DFT results

gaseous SeH(OEt), name: ethoxohydridoselenium
functional: ωB97X-D3(BJ)
Se–H interatomic distance (central atom to ligand): 1.474 Å
R_Se–O: 1.788 Å
H–Se–O angle: 97 degrees

gaseous SeHI
functional: PBE0-D3(BJ)
d_Se-H (central atom-ligand bond): 1.468 Å
d_Se-I (central atom-ligand bond): 2.505 Å
intrinsic atomic orbital charge on the central Se: -0.08 e
Bader partial charge on the Se centre: 0.11 e

gaseous SeHF
functional: PBE0-D3(BJ)
d_Se-H (central atom-ligand bond): 1.472 Å
d_Se-F (central atom-ligand bond): 1.753 Å
intrinsic atomic orbital charge on the central Se: 0.40 e
Bader partial charge on the Se centre: 0.70 e

gaseous SeH(OMe)
functional: PBE0-D3(BJ)
d_Se-H (central atom-ligand bond): 1.477 Å
d_Se-O (central atom-ligand bond): 1.793 Å
intrinsic atomic orbital charge on the central Se: 0.27 e
Bader partial charge on the Se centre: 0.59 e

gaseous SeHCl
functional: PBE0-D3(BJ)
d_Se-H (central atom-ligand bond): 1.469 Å
d_Se-Cl (central atom-ligand bond): 2.159 Å
intrinsic atomic orbital charge on the central Se: 0.12 e
Bader partial charge on the Se centre: 0.42 e

gaseous SeH(NEtMe), name: (ethylmethylamido)hydridoselenium
functional: ωB97X-D3(BJ)
Se–H interatomic distance (central atom to ligand): 1.485 Å
R_Se–N: 1.836 Å
H–Se–N angle: 98 degrees